Calculated properties

[DFT (LDA)] In₂GaAlSbAs₃ (Cm), -4.5% axial strain in the [100] direction: energy relative to the unstrained cell = 16.42 meV/atom, uniaxial stress, positive in tension = -4.339 GPa